Sr2ZnBiN (P4/mmm) by r²SCAN => average Bader volume per Sr atom 19.2 Å³, average Bader volume per Zn atom 18.5 Å³, average Bader volume per Bi atom 46.4 Å³, average Bader volume per N atom 17.7 Å³
Y₃Al₄Si₂ (P-62m) by r²SCAN => elastic shear modulus 55.1 GPa, Young's modulus 137 GPa, Poisson's ratio 0.24, volumetric mass density 4.01 g/cm³, bulk modulus B 87.4 GPa, universal elastic anisotropy index 0.30
GaSnSbO₆ (P-31c) by r²SCAN => electric field gradient Vzz at Sb 3.44 ×10²¹ V/m², Sb-site field-gradient asymmetry parameter 0.00, Sb quadrupolar coupling magnitude 45.1 MHz, highest Sb NQR frequency 13.5 MHz, electric field gradient Vzz at O -11.5 ×10²¹ V/m², O-site field-gradient asymmetry parameter 0.61
Mg₂ZrPt (F-43m) by r²SCAN => average Bader volume per Mg atom 6.4 Å³, average Bader volume per Zr atom 17.0 Å³, average Bader volume per Pt atom 42.5 Å³
Li2MgN2H2 (Pbcn) by r²SCAN => heat of formation -0.69 eV per atom
KNpCl₆ (P-31c) by r2SCAN+rVV10 => cell volume per atom 30.8 Å³ per atom
KCaCuH₄ (P2₁/m) by r2SCAN shifted to the HSE06 gap => n(0) 1.89, electronic dielectric constant 3.59, n at 589 nm 1.97, zero-frequency electronic birefringence Δn(0) 0.066, birefringence (λ = 589 nm) 0.084, Abbe number Vd 15
MnPd₁₅Sb₄ (P4/mmm) by r²SCAN => magnetization 0.18 T, spin polarisation at the Fermi level -5 %
Ca₄Rh₉Ga₅ (R-3m) by r²SCAN => real part of the dielectric constant at a wavelength of 633 nm -8.8, imaginary dielectric function ε2(633 nm) 20
Rb₃NaTl₂Cl₆ (C2/m) by r2SCAN+rVV10 => average Bader volume per Rb atom 28.2 Å³, average Bader volume per Na atom 10.2 Å³, average Bader volume per Tl atom 32.4 Å³, average Bader volume per Cl atom 36.5 Å³
K₂Cd₂IrO₆ (C2/m) by r²SCAN => cell volume per atom 15.5 Å³ per atom
Cs₂RhF₆ (I4/mmm) by r²SCAN => me* in the ab plane 12 m_e, electron effective mass along the c axis 17 m_e
TiP₄O₁₂ (C2/c) by r²SCAN => ΔE_hull 39 meV per atom, cohesive energy per atom 5.49 eV per atom, volumetric mass density 2.82 g/cm³
Ag₂TaSbO₆ (Fm-3m) by HSE => theoretical direct band gap 3.85 eV, theoretical band gap with SOC 3.46 eV, theoretical minimum direct band gap with spin-orbit coupling 3.85 eV
Ca₃ScSn₁₂ (P4/mmm) by r²SCAN => resistivity–mean free path product along the worst axis 21.3 ×10⁻¹⁶ Ω m²
FeIr₂ (I4/mmm) by r²SCAN => electron occupation of the 3d subshell per iron atom 6.5, Fe 3d-band center vs. EF (occupied states) -3.60 eV, electron occupation of the 5d subshell per iridium atom 7.9, Ir 5d-band center vs. EF (occupied states) -3.74 eV